When an O atom (bonded to 2 Ga and 1 Zn at 1.81 to 1.98 Å) in amorphous In-Ga-Zn-O (In:Ga:Zn = 2:3:1) (quenched structure 6, no defects) is calculated with HSE06 on r2SCAN geometries (remark: such values missed their lab check; a learned potential made the glass), the quadrupole coupling C_Q of ¹⁷O is 4.68 MHz.
We ran LAK on r2SCAN geometries on an O atom (bonded to 3 Ga; 3.70 Å from the defect) at interstitial H (charge -1; as H on metal; nearest metals Ga at 1.5 Å, In at 2.2 Å, Ga at 2.7 Å, Ga at 3.1 Å and Ga at 3.2 Å) in amorphous indium gallium oxide with an atomic In:Ga ratio of 1:5 (remark: such values missed their lab check; a learned potential made the glass; usually not the lowest form at this charge) and found that its quadrupole coupling C_Q of ¹⁷O is 5.06 MHz.